DFT results

Crystal & Space group & System & Theory & Lattice parameter a [Å] & Mean distance between the dopant and its 12 nearest neighbours [Å] & Change in average atomic volume [%] \\
\hline
CrIr3 & Pm-3m & Fe substituting for Ir, 1 in 24 & r²SCAN & 3.804 & 2.696 & -0.140 \\